Calculated properties

With PBE0-D3(BJ)/SMD//B3LYP-D4, we obtain for the reaction of the NH2O⁻ anion with SiH(GeH3)2–GeH3 (model compound for SiGe) that cleaves the Si–Ge linkage in water (1 M etchant, 3 more waters treated explicitly, associative channel) (remark: this method missed its lab check; ωB97M-V's barriers for Ge and SiGe are far above those from measured etch rates) a largest free energy barrier at 25 °C measured from the reactants or any preceding minimum of 72.4 kJ/mol and a common logarithm of the transition-state theory (TST) rate per bond per second in 1 molar etchant at 25 °C of 0.1. With PBE0-D3(BJ)/SMD//B3LYP-D4, we obtain for the aqueous cleavage of the Si-N bond of the silicon oxynitride cluster model Si(OSiH3)2(NH2)-NHSiH3 by OH⁻ with N(CH3)4⁺ (3 extra explicit H2O, [preassociated etchant] = 1 M, associative mechanism) (remark: this method missed its lab check; probably overstates the barrier, as another protonated group would leave first; ωB97M-V's Si-N barriers are far below those from measured etch rates) an overall free-energy barrier ΔG‡ (25 °C, largest climb from the reactants or any earlier minimum, even an off-pathway one) of 46.4 kJ/mol and a log10 of the reaction rate per bond in 1/s from the Eyring equation at 25 °C with the preassociated etchant complex at 1 M of 4.7. With r2SCAN-D4/SMD//B3LYP-D4, we obtain for Ge–Si bond oxidation in GeH(OH)2-SiH3 (SiGe model cluster) by aqueous ClO⁻ (with 3 extra water molecules treated explicitly, 1 mol L⁻¹ etchant, oxidation via a multistep mechanism) (remark: this method missed its lab check; only the oxidant's O transfer was searched, and its Cl transfer may be much faster; ωB97M-V's barriers for Ge and SiGe are far above those from measured etch rates) a largest free energy barrier at 25 °C measured from the reactants or any preceding minimum of 27.8 kJ/mol and a common logarithm of the transition-state theory (TST) rate per bond per second in 1 molar etchant at 25 °C of 7.9. With PBE0-D3(BJ)/SMD//B3LYP-D4, we obtain for the aqueous cleavage of the Ge-O bond of Ge(OH)3-OSiH3 (a cluster model of SiGe's oxide) by OH⁻ (2 further explicit waters, etchant at 1 mol/L, associative path) (remark: this method missed its lab check) a largest free energy barrier at 25 °C measured from the reactants or any preceding minimum of 38.2 kJ/mol and a common logarithm of the transition-state theory (TST) rate per bond per second in 1 molar etchant at 25 °C of 6.1. Calculations on the aqueous cleavage of the Si-Si bond of SiF2-Si on an edge of a ten-atom cage cut from silicon and capped with H, as on a (100) face (a cluster model of silicon) by acid hydrolysis with H3O⁺ (microsolvated by 3 extra waters, 1 mol/L etchant, associative route, not the most favorable path found) with ωB97M-V/SMD//B3LYP-D4 (remark: this method missed its lab check; rough, as a constrained structure stands in for a saddle; probably too high, as the hydronium must stay beside the bond) yield a largest free energy barrier at 25 °C measured from the reactants or any preceding minimum of 134.1 kJ/mol. With PBE0-D3(BJ)/SMD//B3LYP-D4, we obtain for the aqueous cleavage of the In-O bond of In(OH)2(H2O)-OIn(OH)2(H2O) (a cluster model of In2O3) by acetic acid (3 further explicit waters, etchant at 1 mol/L, a path on which the metal first binds the new group) (remark: this method missed its lab check; the metal has fewer neighbors than in many solids, so may react far more easily than its film; the metal may hold too few waters; ωB97M-V's barriers on metals are below measured ones; forms with a further bridge, which can be much lower, were left out) a largest free energy barrier at 25 °C measured from the reactants or any preceding minimum of 35.8 kJ/mol and a common logarithm of the transition-state theory (TST) rate per bond per second in 1 molar etchant at 25 °C of 6.5. With LC-ωPBE-D3(BJ)/SMD//B3LYP-D4, we obtain for the Si-Si bond-cleavage reaction of SiF3-SiH2BH3⁻ with OH⁻ in aqueous medium (B-doped Si cluster model) (1 M etchant, 3 more waters treated explicitly, associative channel) (remark: this method missed its lab check; continuum solvation is poor at so high a charge) a largest free energy barrier at 25 °C measured from the reactants or any preceding minimum of 139.7 kJ/mol and a common logarithm of the transition-state theory (TST) rate per bond per second in 1 molar etchant at 25 °C of -11.7. Calculations on Si-Si bond cleavage in SiH(SiH3)2-SiH3 (a cluster model of silicon) by OH⁻ in aqueous solution (+1 explicit H2O, [etchant] = 1 M, associative route) with ωB97M-V/C-PCM//B3LYP-D4 (remark: this method missed its lab check; with so few waters the barrier may be far off) yield a largest free energy barrier at 25 °C measured from the reactants or any preceding minimum of 32.6 kJ/mol and a common logarithm of the transition-state theory (TST) rate per bond per second in 1 molar etchant at 25 °C of 7.1. Calculations on the reaction of the OH⁻ anion with SiH2(GeH3)–GeH3 (model compound for SiGe) that cleaves the Si–Ge linkage in water (no further explicit waters, etchant at 1 mol/L, an alternative to the lowest path found, direct path with no adduct) with r2SCAN-D4/SMD//B3LYP-D4 (remark: this method missed its lab check; with so few waters the barrier may be far off; ωB97M-V's barriers for Ge and SiGe are far above those from measured etch rates) yield a largest free energy barrier at 25 °C measured from the reactants or any preceding minimum of 29.5 kJ/mol. With DLPNO-CCSD(T)/CBS//B3LYP-D4 plus ωB97M-V/SMD solvation, we obtain for the aqueous reaction in which a water molecule, assisted by HF, cleaves the Si-Cl bond of SiCl2(OH)-Cl (1 M etchant, 3 more waters treated explicitly, associative channel) (remark: this method missed its lab check; another of the molecules may react from a side branch more easily) a largest free energy barrier at 25 °C measured from the reactants or any preceding minimum of 57.4 kJ/mol. Calculations on the aqueous cleavage of the In-As bond of In(OH)2(H2O)-AsH2 (a cluster model of InAs) by water (1 further explicit water, in pure water, hydrolysis) with PBE0-D3(BJ)/SMD//B3LYP-D4 (remark: this method missed its lab check; the metal has fewer neighbors than in many solids, so may react far more easily than its film; the metal may hold too few waters; ωB97M-V's barriers on metals are below measured ones) yield a largest free energy barrier at 25 °C measured from the reactants or any preceding minimum of 95.0 kJ/mol and a decadic logarithm of the Eyring–Polanyi rate per bond in s⁻¹ at 25 °C in neat water of -3.8. Calculations on hydrated OH⁻ cleaving the Ge-Ge bond of Ge(OGeH3)(GeH3)2-GeH3, a cluster model of Ge under its native oxide (3 extra explicit H2O, [etchant] = 1 M, direct route, no adduct) with LC-ωPBE-D3(BJ)/SMD//B3LYP-D4 (remark: this method missed its lab check; ωB97M-V's barriers for Ge and SiGe are far above those from measured etch rates) yield a largest free energy barrier at 25 °C measured from the reactants or any preceding minimum of 94.5 kJ/mol and a common logarithm of the transition-state theory (TST) rate per bond per second in 1 molar etchant at 25 °C of -3.8. Calculations on the aqueous oxidation of the Si-H bond of Si(CH3)3-H (a cluster model of hydrogen-rich SiC or SiCO) by HO2⁻ (3 further explicit waters, etchant at 1 mol/L, an alternative to the lowest path found, one-step oxidation) with ωB97M-V/C-PCM//B3LYP-D4 (remark: this method missed its lab check) yield a largest free energy barrier at 25 °C measured from the reactants or any preceding minimum of 110.5 kJ/mol. Calculations on the aqueous cleavage of the Ti-N bond of Ti(OOH)(OH)2-NHTi(OH)3 (a cluster model of titanium nitride in peroxide) by HF with H3O⁺ (3 additional explicit water molecules, 1 M preassociated etchant, incoming ligand binds to the metal first) with r2SCAN-D4/SMD//B3LYP-D4 (remark: this method missed its lab check; the metal has fewer neighbors than in many solids, so may react far more easily than its film; the metal may hold too few waters; ωB97M-V's barriers on metals are below measured ones; forms with a further bridge, which can be much lower, were left out) yield a largest free energy barrier at 25 °C measured from the reactants or any preceding minimum of 33.4 kJ/mol and a log10 of the reaction rate per bond in 1/s from the Eyring equation at 25 °C with the preassociated etchant complex at 1 M of 6.9. Calculations on NH4⁺-assisted Ge–Si cleavage by aqueous HF2⁻ in the Ge(OH)3-SiH3 model of SiGe (3 additional explicit waters, 1 M preassociated etchant, second alternative path, associative mechanism) with LC-ωPBE-D3(BJ)/SMD//B3LYP-D4 (remark: this method missed its lab check; a structure keeps a stray imaginary mode; ωB97M-V's barriers for Ge and SiGe are far above those from measured etch rates) yield a largest free energy barrier at 25 °C measured from the reactants or any preceding minimum of 181.1 kJ/mol. Calculations on the aqueous oxidation of the In-As bond of In(OH)2(H2O)-AsH2 (a cluster model of InAs) by HO2⁻ (3 further explicit waters, etchant at 1 mol/L, a second alternative to the lowest path found, multistep oxidation) with LC-ωPBE-D3(BJ)/SMD//B3LYP-D4 (remark: this method missed its lab check; the metal has fewer neighbors than in many solids, so may react far more easily than its film; the metal may hold too few waters; ωB97M-V's barriers on metals are below measured ones) yield a largest free energy barrier at 25 °C measured from the reactants or any preceding minimum of 152.3 kJ/mol.